First-principles data

Nb3W [R-3m, no. 166], (0001) face, 3.7 Å slab / HISS / calculated band gap 0.00 eV
gamma-TeO2 / DD-RSH-CAM / calculated widest gap near the Fermi level 5.140 eV / calculated gap between filled and empty levels 5.140 eV; vs experimental value: TeO2 (α, P41212): optical gap = 3.75 eV
ZrSnPt2S8 [P3m1, no. 156], neutral lithium interstitial defect (Li_{i}), 36-site supercell, all Δμ = 0 relative to the elemental phases / rev-vdW-DF2 / formation energy -1.77 eV
VTa3NbC5 [R3m, no. 160] / DFT-r2SCAN / density of states within about 0.4 eV of the Fermi level 0.370 states/eV per atom
W3B2 [P4/mbm, no. 127], (101) face, 9.7 Å slab / optPBE-vdW / work function 4.47 eV
Pd5Ni7 [C2/m] / MACE-MPA-0 (machine-learned potential) / shear modulus (Hill average) 64.72 GPa / Young's modulus (Hill average) 173.2 GPa / Poisson's ratio (Hill average) 0.338 / longitudinal speed of sound in a polycrystal 5.123 km/s / transverse speed of sound in a polycrystal 2.535 km/s / elastic Debye temperature 360.7 K
Y4CSeS [Imma] / DFT-r2SCAN / mean distance from Se to its 6 nearest neighbours 2.766 Å
La4PoTe3 [Pm-3m, no. 221], neutral lanthanum-site vacancy (V_{La}) (next to 6 Te), 32-atom supercell / r²SCAN+SOC / density of states within about 0.4 eV of the Fermi level 0.653 states/eV per atom
Y2HfP3 [I4/mmm, no. 139] / DFT-PBEsol / elastic constant C33 280.3 GPa / elastic constant C44 53.03 GPa / Poisson's ratio (Hill average) 0.226 / longitudinal speed of sound in a polycrystal 5.824 km/s / transverse speed of sound in a polycrystal 3.466 km/s / elastic Debye temperature 419.4 K
ScNi2P2 [I4/mmm, no. 139], (100) face, 7.4 Å slab / HSE03 / work function 4.24 eV
GaAl2As3 [P3m1, no. 156], (11-20) face, 4.0 Å slab / HSE06@PBE / calculated smallest direct gap 2.684 eV
Co4Cu, film, in (110) orientation,, parent-cubic {210} orientation, with a thickness of about 12 Å / DFT-r2SCAN / net magnetic moment 1.49 μB/atom